DFT results

When trigonal B4 C16 Hg1 N16 Pb1 (P$\bar{3}$m1) is calculated with HSE06 with spin-orbit coupling, the share of Rashba's pattern in the conduction edge's spins in HSE06 is 0.00 %, the valley splitting of the valence edge in HSE06 is 0.000 meV and the excess of the least direct gap over the band gap with spin-orbit coupling in HSE06 is 0.00 eV.